Task: estimate the r2SCAN result for interstitial Zn in hexagonal La2O3 (P-3m1) (in the lowest form on its migration path) (remark: not checked against measurements).
Answer: V_rel (q = 0) 12.3 Å³

Q: What does PBEsol give for Ru at a substitutional site in Mo (remark: this method missed its lab check)?
A: The relaxation volume is -1.8 Å³, the strain derivative of the formation energy under tensile biaxial strain in the (110) plane is 35 meV/% and the strain coefficient of the formation energy for uniaxial stress along [100], tension positive is 16 meV/%.

Q: What does r2SCAN give for a C interstitial in c-BN (in the lowest form on its migration path) (remark: not checked against measurements)?
A: The trace of the relaxation volume tensor for q = +2, E_F at the VBM is 11.3 Å³ and the relaxation volume for q = +2, E_F at the CBM is 12.3 Å³.

Task: estimate the HSE06 result for a P-for-Si substitution in zircon-type ZrSiO₄ (in its lowest form at each charge) (remark: not checked against measurements).
Answer: trace of the relaxation volume tensor for q = -1, E_F at the VBM 5.4 Å³, relaxation volume for q = -1, E_F at the CBM 0.9 Å³, change in formation energy per unit tensile biaxial strain in the (001) plane for charge state -1 with the Fermi level at the valence band maximum -25 meV/%, strain derivative of the defect formation energy for uniaxial stress along [100] (tensile strain positive), charge state -1, E_F at the VBM, minimum over defect orientations -14 meV/% and maximum strain derivative of the defect formation energy over orientations, uniaxial tension along [100], charge state -1, Fermi level at the VBM -10 meV/%